Simulation summary

We ran r2SCAN on Ba₄IrO₆ [#167] and found that its shear modulus is 37.9 GPa, its Young's modulus is 99.4 GPa, its Poisson ratio is 0.31, its density is 7.25 g/cm³, its hydrostatic bulk modulus is 87.4 GPa and its universal anisotropy index is 0.22.

When Mg₂AgAu [#225] is calculated with r2SCAN, the shear modulus is 33.8 GPa, the Young's modulus is 89.3 GPa, the Poisson ratio is 0.32, the density is 8.31 g/cm³, the hydrostatic bulk modulus is 82.9 GPa and the universal anisotropy index is 2.5.

When MgCoZn₁₂ [#12] is calculated with r2SCAN, the shear modulus is 40.7 GPa, the Young's modulus is 107 GPa, the Poisson ratio is 0.31, the density is 7.23 g/cm³, the hydrostatic bulk modulus is 88.7 GPa and the universal anisotropy index is 1.3.

When Ba₄As₂S [#227] is calculated with r2SCAN+rVV10 shifted to the HSE06 gap, the direct absorption at 589 nm is 0.90 per μm and the efficiency of an ideal solar cell 0.5 μm thick by direct absorption is 21.9 %.

When Ca3CoScO6 [R-3c] is calculated with HSE06, the computed least direct gap is 4.64 eV and the computed band gap with spin-orbit coupling is 4.62 eV.

We ran HSE06 on CaCd₂ZnO₄ [#10] and found that its computed band gap is 2.1 eV.

When YTiTaO6 [P-31c] is calculated with HSE06, the computed least direct gap is 5.12 eV, the computed band gap with spin-orbit coupling is 5.08 eV and the computed least direct gap with spin-orbit coupling is 5.12 eV.

We ran r2SCAN on LiSrScS₃ [#11] and found that its field gradient Vzz (Li) is 0.05 ×10²¹ V/m², its field gradient's asymmetry (Li) is 0.02, its quadrupole coupling size (Li) is 0.049 MHz, its highest NQR line (Li) is 0.024 MHz, its field gradient Vzz (Sr) is 2.19 ×10²¹ V/m² and its field gradient's asymmetry (Sr) is 0.78.

We ran r2SCAN on La₂MgIr₄Sn₃ [#115] and found that its states at the Fermi level per eV per atom of its element (La 5d) is 0.78, its states at the Fermi level per eV per atom of its element (La 4f) is 0.10, its states at the Fermi level per eV per atom of its element (Ir 5d) is 0.45, its states at the Fermi level per eV per atom of its element (Sn 5s) is 0.049 and its states at the Fermi level per eV per atom of its element (Sn 5p) is 0.46.

When Zr6AlN [R-3] is calculated with r2SCAN, the states at the Fermi level per eV per atom of its element (Zr 4d) is 0.97, the states at the Fermi level per eV per atom of its element (Al 3p) is 0.23 and the states at the Fermi level per eV per atom of its element (N 2p) is 0.11.

When VRuRhGa [P4mm] is calculated with r2SCAN, the plasma frequency is 3.27 eV, the rms Fermi velocity is 2.99 ×10⁵ m/s, the resistivity times mean free path is 15.9 ×10⁻¹⁶ Ω m², the lowest plasma frequency is 1.82 eV, the highest plasma frequency is 3.79 eV and the resistivity times mean free path along best axis is 11.7 ×10⁻¹⁶ Ω m².

We ran r2SCAN on HfPd₅Pt₆ [#10] and found that its absorption of a small sphere in water (400 to 700 nm) is 15 μm²/μm³ and its absorption of a small sphere in water (700 to 1350 nm) is 3.1 μm²/μm³.

When CrZnAl2 [P4/mmm] is calculated with r2SCAN, the wavelength (dip in reflectance) is 620 nm and the reflectance (dip in reflectance) is 52 %.

We ran r2SCAN on Ag5ZnGa2 [Pbam] and found that its reflectance (450 nm) is 65 %, its reflectance (550 nm) is 83 %, its reflectance (633 nm) is 88 % and its reflectance (650 nm) is 89 %.

We ran r2SCAN+rVV10 on Sr₃ZnAl [#63] and found that its mean Bader basin volume (Sr) is 26.6 Å³, its mean Bader basin volume (Zn) is 43.4 Å³ and its mean Bader basin volume (Al) is 49.8 Å³.

When TlCu(SO₄)(OH) [#11] is calculated with r2SCAN+rVV10, the magnetic moment is 0.0 μB per atom.